Simulation summary

r²SCAN+rVV10 predicts that Fe (110) bonded to Sr-terminated SrMoO3 (001) has a work of separation of 1.35 J/m², a work of adhesion (at most twice the metal's surface energy) of 1.35 J/m², a contact angle of 122 degrees and a spacing of 2.30 Å.